Pb₄AsSbBr₂ (P2/m)
functional: DFT (PBEsol)
compression modulus: 39 GPa

PbHg3TeSe3 (Cm)
functional: PET-OMat-S (machine-learned potential)
compression modulus: 23 GPa

Y₄Si₃GeO₁₄ (Pm)
functional: DFT (PBEsol)
compression modulus: 107 GPa

AgCdAlTe₃ (Cm)
functional: DFT (PBEsol)
compression modulus: 46 GPa